DFT-PBEsol predicts that Nb2VW (Fm-3m, #225) has a softest optical mode frequency at q = 0 (negative if unstable) of 180.5 1/cm. PET-MAD-S 1.6 (machine-learned potential) gives LiAgMoO4 (I-4, #82) a softest optical mode frequency at q = 0 (negative if unstable) of 66.74 1/cm. PET-OMAD-S (machine-learned potential) gives TaNb4Ga3 (I4/mcm, #140) a softest optical mode frequency at q = 0 (negative if unstable) of 69.74 1/cm. DFT-PBEsol gives ZnSnO3 (Pnc2) a softest optical mode frequency at q = 0 (negative if unstable) of 95.98 1/cm. PET-OMat-S (machine-learned potential) gives Hf2TaSi2 (P4/mbm, #127) a softest optical mode frequency at q = 0 (negative if unstable) of 89.57 1/cm. DFT-PBEsol predicts that Ir3Zn2 (R-3m) has a softest optical mode frequency at q = 0 (negative if unstable) of 44.84 1/cm. PET-MAD-S 1.6 (machine-learned potential) predicts that LaZn2GaAl (Imm2, #44) has a softest optical mode frequency at q = 0 (negative if unstable) of 59.13 1/cm. PET-OMat-S+D3(BJ) (machine-learned potential) gives In2SnSe (I-42d, #122) a softest optical mode frequency at q = 0 (negative if unstable) of 21.49 1/cm. DFT-PBEsol gives Ga5P2AsSb2 (Imm2, #44) a softest optical mode frequency at q = 0 (negative if unstable) of 46.63 1/cm. DFT-PBEsol gives CdSnO3 (P21/m) a softest optical mode frequency at q = 0 (negative if unstable) of 51.25 1/cm. DFT-PBEsol predicts that TiTa2NbMo4 (R-3m, #166) has a softest optical mode frequency at q = 0 (negative if unstable) of 111.5 1/cm. DFT-PBEsol gives ZrTaW2C4 (P21/m, #11) a softest optical mode frequency at q = 0 (negative if unstable) of 73.20 1/cm. DFT-PBEsol gives Fe3B2 (P4/mbm, #127) a softest optical mode frequency at q = 0 (negative if unstable) of 149.6 1/cm. PET-OMAD-S (machine-learned potential) gives RhPt4 (R-3m, #166) a softest optical mode frequency at q = 0 (negative if unstable) of 46.34 1/cm. PET-OMat-S (machine-learned potential) predicts that Y3Pd2Ga3Ge (P-62m, #189) has a softest optical mode frequency at q = 0 (negative if unstable) of 62.06 1/cm. rVV10 gives TaWReS6 (Cm) a softest optical mode frequency at q = 0 (negative if unstable) of 97.88 1/cm.